First-principles data

Al-site Hg (Hg_Al) (site 1 of 3) in Al₅W (P6₃22) (1 in every 30 substituted) was studied in DFT (PBEsol), where its electronic density of states near the Fermi level (within about 0.4 eV) equals 0.219 states/eV per atom.
Sn substituting for Si in ZrSiP2 (Pm) (25% Sn) was studied in DFT (r2SCAN), where its electronic density of states near the Fermi level (within about 0.4 eV) equals 0.071 states/eV per atom.
Hf substituting for Np in Np2Pt2In (P4/mbm) (1 in 12) was studied in DFT (LDA) (remark: not the ground state), where its electronic density of states near the Fermi level (within about 0.4 eV) equals 2.641 states/eV per atom, its spin polarization around the Fermi energy equals 74.42 %, its M_tot per cell equals 38.19 Bohr magnetons and its maximum local spin moment equals 3.410 Bohr magnetons.
AlZn₂Hf₅ (Fmmm) was studied in OFR2, where its electronic density of states near the Fermi level (within about 0.4 eV) equals 0.811 states/eV per atom.
Within DFT (PBEsol), a neutral Pd vacancy in ScPdSi (P31m) (27-atom cell) is found to have an electronic density of states near the Fermi level (within about 0.4 eV) of 0.545 states/eV per atom.
Within GAM, ZnHgS₂ (Cm) (remark: doubtful: it includes the strain energy of another functional's geometry) is found to have a ΔHf of -0.29 eV/atom.
Within hybrid DFT (HSE06), neutral antisite Ga on the Rh sublattice (Ga_Rh) in GaRhMg₂ (P6₃/mmc) (32-atom supercell, elemental reference states) (remark: doubtful: it includes the strain energy of another functional's geometry) is found to have a ΔEf of 0.80 eV.
the GaInSb₂ (110) surface (Pmc2₁) (11.6-Å-thick slab) was studied in SCAN+rVV10, where its CBM depth below vacuum equals 4.05 eV.